RPBE on rescaled r²SCAN geometries run on Al3Hf (I4/mmm), free-standing 0.94 nm diameter [001] nanowire, D0₂₂ phase, 36 atoms per 1D cell, Al27Hf9, 300 K, j ∥ wire axis (remark: not checked against measurements; partly reconstructed from the ideal cut; a lower structure may have been missed) finished: ballistic quantum conductance at ΔEF = -0.2 eV = 1.97 G₀, ballistic quantum conductance at ΔEF = -0.1 eV = 2.09 G₀, ballistic quantum conductance at ΔEF = +0.1 eV = 1.08 G₀, ballistic quantum conductance at ΔEF = +0.2 eV = 1.71 G₀